DFT results

crystal	symmetry	method	atomic volume [Å³ per atom]
NbMoSi4	P2	r2SCAN meta-GGA	13.9
RbCu2SnCl8	P-1	r²SCAN+rVV10	26.2